| formula | space group | system | method | remark | result |
|---|---|---|---|---|---|
| Bi$_{4}$S$_{2}$TeSeCl$_{4}$ | Cm | - | PET-OMAD-S+D3(BJ) (machine-learned potential) | - | E$_{f}$ -0.7 eV atom⁻¹ |
| ZnCd$_{5}$SnO$_{8}$ | Immm | - | HSE06 | - | computed energy band gap 1.4 eV |
| ScPt$_{7}$ | Fm-3m | neutral V$_\text{Sc}$, 32-atom supercell, Pt-rich conditions | r2SCAN | - | defect formation energy -0.3 eV |
| Mg$_{2}$Al$_{2}$Se$_{5}$ | P-3m1 | nanosheet, 2L | HSE06+D3 | - | computed minimum direct band gap 2.247 eV |
| Ag$_{5}$ZnSb | P4/mmm | - | HSE06 | - | E$_{f}$ 0.1 eV atom⁻¹ |
| K$_{8}$NaLi$_{3}$P$_{4}$ | Imm2 | - | PBEsol | - | E$_{f}$ -0.3 eV atom⁻¹ |
| LaAgZn$_{2}$ | Pnma | (0 0 1) facet, d$_{slab}$ = 10.2 Å | r2SCAN | - | γ$_{surf}$ 0.9 J/m2 |
| VPdS$_{2}$ | P-6m2 | (11-20) facet, d$_{slab}$ = 6.1 Å | HSEsol | - | computed energy band gap 0.0 eV |
| NbMo$_{2}$SSe$_{5}$ | Cm | nanosheet, 2L | r2SCAN+rVV10 | doubtful | vacuum work function 5.7 eV |
| CrRh3 | Pm-3m | (111) surface, 6.5 Å film | PBEsol+DMFT | - | long-time d-shell moment in the paramagnet (maximum over sites) 3.658 μB; maximum instantaneous local moment of a d shell 3.890 μB |
| Sr2PdIn2Sn4 | I4/mmm | (101) surface, 11.4 Å film | PBEsol | - | vacuum work function 3.8 eV |
| Hf$_{3}$P | Cmcm | (0 1 0) facet, d$_{slab}$ = 15.4 Å | r2SCAN | - | average distance from each atom to its closest neighbor 2.677 Å; z$_{max}$ − z$_{min}$ of the slab's atomic positions 13.98 Å; min. internuclear distance 2.647 Å |
| Mg$_{3}$TiCo$_{4}$ | P4/mmm | - | r2SCAN | - | density of states within about 0.4 eV of the Fermi energy 0.820 states/eV per atom |
| PdNiSn2 | P-3m1 | (10-10) surface, 3.5 Å film | r2SCAN | doubtful | vacuum work function 4.5 eV |
| In$_{3}$AlPAs$_{3}$ | Pmm2 | Hg$_\text{Al}$, 1 in every 4 substituted | MACE-MPA-0+D3(BJ) (machine-learned potential) | - | ΔE$_{sub}$ 1.3 eV |
| Cs$_{2}$ZnSnSe$_{4}$ | I-42m | - | r2SCAN | - | elastic tensor component C$_{33}$ 81.70 GPa; elastic tensor component C$_{44}$ 9.90 GPa; Poisson's ratio (Voigt–Reuss–Hill average) 0.264; longitudinal acoustic velocity (polycrystalline average) 2.798 km s⁻¹; S-wave velocity of the polycrystalline material 1.584 km s⁻¹; Θ$_{D}$ (elastic) 163.9 K |